DFT results

crystal, symmetry, system, theory, remark, result
amorphous SiO_x (x = 1.5) in a supercell of composition Si44O66, -, "one He atom, at one cell's bottleneck, in a ring of 7 Si and 7 O atoms, centred 2.3 Å from the nearest atom of the undisturbed glass, closest contact He to O 2.42 Å", transition-state theory on r2SCAN+rVV10, not checked against measurements; the glass is a bond-switching model; uncertain by an order of magnitude or more; a real film may be far more permeable, "log₁₀[P/(mol m⁻¹ s⁻¹ Pa⁻¹)] (that cell, dilute gas, 25 °C) -16.3; log₁₀[P/(mol m⁻¹ s⁻¹ Pa⁻¹)] (that cell, dilute gas, 200 °C) -15.1; log₁₀[P/(mol m⁻¹ s⁻¹ Pa⁻¹)] (that cell, dilute gas, 400 °C) -14.5; log₁₀[P/(mol m⁻¹ s⁻¹ Pa⁻¹)] (that cell, dilute gas, 900 °C) -13.8"
Fe, "Im-3m, #229", "Cl interstitial, ferromagnetic, preferred site, Cl reference: Cl2(g)", r2SCAN on rescaled RPBE geometries, "not checked against measurements; the small cell strains the interstitial, raising its energy; this functional tends to overestimate metals' moments", solution energy without ZPE correction 3.75 eV; dissolution energy with RPBE zero-point correction 3.80 eV